Calculated properties

formula	symmetry	case	method	remark	result	experiment
Mg-Cu-Ag-In compound Mg8Cu2AgIn3	P4/mmm	spin-orbit: if heavy	r²SCAN	-	electrical resistivity due to phonon scattering at 300 K along the least resistive direction 6.31 μΩ cm; ρ_max/ρ_min over crystal directions 2.62; ρph(77 K) from Ziman's formula (r2SCAN, with any SOC correction) 1.47 μΩ cm; (1/ρ)(dρ/dT) of the phonon-limited resistivity at 300 K in r2SCAN with any SOC correction 0.354 % per K; Drude relaxation time at 300 K (r2SCAN, with any spin-orbit correction) 12.3 fs; unscreened plasma frequency (r2SCAN, spin-orbit corrected where applicable) 7.07 eV	-
Nb-Bi compound Nb9Bi	P4/mmm	-	r²SCAN	-	mass density 9.26 g/cm³; formation energy ΔEcp relative to the most competing phases 75 meV atom⁻¹; crystal binding energy relative to isolated atoms 5.96 eV/atom; N(EF) 0.93 per eV per atom	-
Au3Ge2Si3P6	I-43m	-	r²SCAN	-	G 47 GPa; E 121 GPa	-
Fe-Ni compound Fe2Ni	P-3m1	(02-21) surface	r²SCAN	-	surface energy γ 2.4 J/m²	-
mullite-type Mn2GdO5	-	-	r²SCAN	-	mass density 6.49 g/cm³; formation energy ΔEcp relative to the most competing phases -73 meV atom⁻¹; crystal binding energy relative to isolated atoms 5.78 eV/atom	density = 6.46 g/cm³ (X-ray)
Sc3PS2	Immm	-	r2SCAN, for the best-conducting or the mean polarisation	-	lowest plasmon resonance energy (max-conductivity or avg. polarization) 1.95 eV	-
K11InP4O16	P1	-	r2SCAN+rVV10	-	G 15 GPa; E 41 GPa	-
manganese beryllium boride MnBeB3	P2/m	-	r²SCAN	the magnetic order is undecided	maximum magnetic moment on an individual atom 0.14 Bohr magnetons; saturation magnetisation μ_0M_s 0.01 T; spin polarization ratio at the Fermi energy (absolute value) 11 %; magnetic energy difference ΔE = E_other − EFM (lowest-energy other order) 1 meV per magnetic atom	-
zinc-blende MnS	-	-	HSE06	-	theoretical bandgap 3.4 eV	-
silver telluride AgTe3	R-3m	-	r2SCAN+rVV10	-	a-axis plasma frequency 6.16 eV; b-axis plasma frequency 6.16 eV; unscreened plasma frequency along c 7.68 eV; free-carrier plasma frequency along the direction where it is highest 7.68 eV	-
tantalum tungsten nitride Ta3WN4	P-6m2	spin-orbit: if heavy	the Boltzmann equation for a metal (on r2SCAN's electron-phonon coupling, with PBEsol's spin-orbit correction)	-	ρph(300 K) from r2SCAN with any SOC correction 19.91 μΩ cm; r2SCAN electron-phonon resistivity at 300 K in the lowest-resistivity direction, including any SOC correction 19.44 μΩ cm; maximum-to-minimum directional resistivity ratio from r2SCAN with any spin-orbit coupling correction 1.08; r2SCAN electron mean free path at 300 K, including any spin-orbit correction 8.5 nm; Drude relaxation time at 300 K (r2SCAN, with any spin-orbit correction) 14.0 fs; ρ(300 K) for 8 nm × 8 nm wire (r2SCAN, SOC-corrected where applicable) 34.9 μΩ cm	-
barium bismuth oxide Ba7Bi8O24	R32	-	r2SCAN+rVV10	-	mass density 7.85 g/cm³; formation energy ΔEcp relative to the most competing phases 9 meV atom⁻¹; crystal binding energy relative to isolated atoms 4.62 eV/atom; N(EF) 0.12 per eV per atom	-
rubidium tin telluride Rb2SnTe4	P21/m	-	r2SCAN+rVV10	-	magnetic moment 0.0 μB per atom	-
BeLa2SiO6	C2	-	r²SCAN	-	magnetic moment 0.0 μB per atom	-
potassium sodium aluminum arsenide KNa5AlAs3	P-1	-	r²SCAN	-	G 15 GPa; E 37 GPa	-
gallium aluminum carbide GaAl2C	P3m1	-	r²SCAN	-	magnetic moment 0.0 μB per atom	-